At the transition-state theory on ωB97M-V//r2SCAN+rVV10 level, the reaction O-H* + B2H6 → O-BH2* + BH3* + H2 (with further changes of bonds) on amorphous SiO₂ with 4.1 OH/nm² (1.45 nm² cell, gas at 10 Pa) (remark: not checked against measurements; one patch of a glass that a learned potential made; other bonds change too; the slab has a lower form) shows a log10 of the desorption rate constant of the gaseous product in s⁻¹ at 250 °C of 12.9.